First-principles data

GGA-PBE run on Sb₂SeTe₂, 2D sheet finished: lattice parameter a = 4.232 angstrom, average nearest-neighbor distance = 3.007 angstrom, distance between the outermost atomic planes = 7.094 angstrom, smallest first-neighbour distance of selenium = 3.039 angstrom, maximum distance from Se to its first-shell neighbors = 3.039 angstrom
LDA run on TaNbO₅ (Pmn2₁), (001) biaxial strain, ε = +1.5% finished: lattice parameter a = 3.868 angstrom, b lattice parameter = 3.926 angstrom, length of lattice vector c = 12.74 angstrom, crystallographic density Dx = 6.075 g/cm^3, average nearest-neighbor distance = 1.880 angstrom, smallest first-neighbour distance of niobium = 1.796 angstrom
SCAN run on GeSi₃ (R3m), 4 GPa finished: V/N = 20 Å^3/atom
GGA-PBE run on zinc-blende SiGe (F-43m) finished: V/N = 22 Å^3/atom